With BEEF-vdW, we obtain for Rb$_2$GeSb$_2$ in Ibam an E$_{form}$ of -0.33 eV atom⁻¹.

Calculations on BeZnSeTe in I-4m2 with WC (remark: doubtful: it includes the strain energy of another functional's geometry) yield a relative energy vs. Pmm2 ordering of 6.281 meV atom⁻¹.